Simulation summary

Q: What does TASK on r2SCAN geometries give for AlP (space group F-43m) doped with C to 1.5×10²¹ cm⁻³ (6.25% substitution of Al) (neutral dopants arranged periodically, fixed undoped r2SCAN cell, without spin-orbit interaction) (remark: not checked against measurements)?
A: The CBM weight on C is 5.5 % and the conduction band edge spin splitting (minority minus majority) is 0.101 eV.